Simulation summary

Compound, Case, Functional, Lowest Hirshfeld spin population among the chlorine atoms, max. Hirshfeld spin on any one Cl atom
gaseous TiHCl3⁻, "doublet, anion of: trichlorohydridotitanium", ωB97X-D3(BJ), 0.01, 0.03
gaseous SnHCl3⁺, "doublet, cation of: trichlorohydridotin", ωB97X-D3(BJ), 0.00, 0.50
gaseous MoFCl3⁻, "quartet, anion of: trichlorofluoromolybdenum", ωB97X-D3(BJ), 0.11, 0.14
gaseous SnPhCl3⁻, "doublet, anion of: trichloro(phenyl)tin", ωB97X-D3(BJ), 0.06, 0.18